Calculated properties

Calculations on the Mo_Hf defect (site 1 of 2) in CaHf4S8 (R-3m, rhombohedral) (1 of 8 replaced) with DFT (PBEsol) (remark: doubtful) yield an electronic density of states near the Fermi level (within about 0.4 eV) of 0.328 states/eV per atom, a net spin magnetisation per cell of 0.761 μ_B and a largest atomic spin magnetic moment of 0.563 μ_B. With DFT-LDA, we obtain for a neutral In-on-V antisite in VNi5In (P4/mmm) (28-atom cell) an electronic density of states near the Fermi level (within about 0.4 eV) of 0.624 states/eV per atom. Calculations on a (100)-oriented slab of SnZr2 (about 8 Å thick, with lead in place of the outermost tin) with DFT (PBEsol) yield an electronic density of states near the Fermi level (within about 0.2 eV) of 1.298 states/eV per atom. With TASK, we obtain for a 2D form of ordered MoSSe0.5Te0.5 (Pm, monoclinic) (number of layers: 3) (remark: doubtful) an electron affinity of 3.51 eV. Calculations on AlIn2N3(10-10) (P-3m1, trigonal) (d_slab = 8.2 Å) with DFT (r2SCAN) yield a surface energy of 2.22 J/m^2. Calculations on the S_O defect (6-fold site) in CaCd2Cs2O4 (C2/m, monoclinic) (1 of 12 replaced) with SevenNet-l3i5 (machine-learned potential) yield a ΔE_sub of 1.02 eV. With DFT (r2SCAN), we obtain for Co2Ni7Pt2 (C2/m, monoclinic) an electronic density of states near the Fermi level (within about 0.4 eV) of 1.032 states/eV per atom, a spin polarization near the Fermi level of -70.70 % and a largest atomic spin magnetic moment of 2.032 μ_B. With DFT (r2SCAN), we obtain for a neutral Ge vacancy in YbRu2Ge2 (I4/mmm) (25-atom cell) a mean outward displacement of first-shell atoms from the defect site of -0.285 Å and a largest atomic shift in the host crystal of 0.327 Å. Calculations on the Ag_Fe defect (next to 4 Fe and 4 Ge) in Fe3Ge (Fm-3m, cubic) (16.7% Ag-doped) with PBEsol+DMFT yield a largest local d moment surviving at long times in the paramagnet of 2.302 μ_B and a largest instantaneous d-electron local moment of 2.576 μ_B. Calculations on the V_Y (q = 0) defect in As2ScY2 (P4/mbm, tetragonal) (30-atom cell, chemical potentials of the pure elements) with DFT-LDA (remark: doubtful: it includes the strain energy of another functional's geometry) yield an E_f of 2.81 eV. Calculations on the Co_Pd defect (next to 4 Cr and 8 Pd) in CrGaPd6 (P4/mmm, tetragonal) (1 of 24 replaced) with hybrid DFT (HSE06) yield an electronic density of states near the Fermi level (within about 0.4 eV) of 0.460 states/eV per atom. With hybrid DFT (HSE06), we obtain for a neutral Y interstitial in Y3Au2Ga (P4/mmm) (24-atom cell, from the pure elements) (remark: doubtful: it includes the strain energy of another functional's geometry) an E_f of 4.29 eV. Calculations on RuSnTiV (F-43m, cubic) with hybrid DFT (HSE06) yield a total magnetic moment per atom of 0.75 μB per atom. With DFT (PBEsol), we obtain for Nb6RhW(100) (I4/mmm, tetragonal) (d_slab = 9.1 Å) a work function Φ of 4.44 eV. With HSE12, we obtain for the N_Cr (q = 0) defect in CrNNb (P4/nmm, tetragonal) (supercell of 24 atoms) an electronic density of states near the Fermi level (within about 0.4 eV) of 0.267 states/eV per atom. Calculations on Po3Ra2Sr(10-10) (P-3m1, trigonal) (d_slab = 13.1 Å) with DFT (r2SCAN) (remark: doubtful: the cell's symmetry or starting geometry may have kept it from a lower structure) yield a surface energy of 0.65 J/m^2. Calculations on trigonal H6K2Si with DFT (PBEsol) yield a lowest ω_opt(Γ) (< 0 if imaginary) of 114.1 cm⁻¹. Calculations on the (311) surface of RaF2 (Fm-3m) (9.5 Å film) with mBEEF (remark: doubtful: it includes the strain energy of another functional's geometry) yield a surface energy of 0.69 J/m^2. With rev-vdW-DF2, we obtain for AlFeMnV(110) (F-43m, cubic) (d_slab = 8.0 Å) (remark: doubtful: it includes the strain energy of another functional's geometry) a surface energy of 2.97 J/m^2. With HSE12, we obtain for BaGa2Mg5 (Immm, orthorhombic) a calculated band-gap energy of 0.00 eV. Calculations on BiK2Na (P63/mmc, hexagonal) with DFT (PBEsol) (remark: without LO-TO splitting) yield a highest-frequency Γ mode without LO–TO splitting of 147 cm⁻¹. With DFT-LDA, we obtain for the Mg_Nb defect in AlNbRu2 (Fm-3m, cubic) (1 of 8 replaced) an electronic density of states near the Fermi level (within about 0.4 eV) of 0.440 states/eV per atom. Calculations on NSiZr3(100) (Cmcm, orthorhombic) (d_slab = 5.1 Å) with hybrid DFT (HSE06) yield a calculated band-gap energy of 0.00 eV. With DFT (PBEsol), we obtain for the As_Te defect (site 1 of 5) in Cd4Mg2SeTe5 (P3m1, trigonal) (1 of 15 replaced) a calculated largest energy gap near the Fermi level of 0.543 eV and a calculated occupied-unoccupied gap of 0.000 eV.